Calculated properties

compound & symmetry & functional & formation energy from the elements [eV per atom] \\
\hline
S1 Se3 Sn5 Te1 & R3m & SevenNet-l3i5 (machine-learned potential) & -0.40 \\
wurtzite-kesterite AZTS & - & BEEF-vdW & -0.45 \\
TaMoAsP & Imm2 & rSCAN & -0.66 \\
Ge2 Si2 Ti3 W1 & Pmmm & DFT-PBEsol & -0.37 \\
Ag1 S1 Sc1 Se1 & R3m & SevenNet-l3i5 (machine-learned potential) & -1.18 \\
Ti6AgSb2 & P-62m & DFT-HSE06 & -0.26 \\
Ir4Tl4AlB & C2/m & DFT (LDA) & 0.01 \\
Au1 In2 Zr1 & P4/mmm & DFT-r2SCAN & -0.45 \\
ScInS2 & R-3m & TM & -1.38 \\
Hf1 Sn1 Ta1 Ti1 & P4mm & DFT-r2SCAN & -0.24 \\
Co1 Ni1 Sn4 & P4/mmm & r²SCAN+rVV10 & -0.10 \\
Hf1 Ru3 Ta2 & P4/mmm & DFT-r2SCAN & -0.50 \\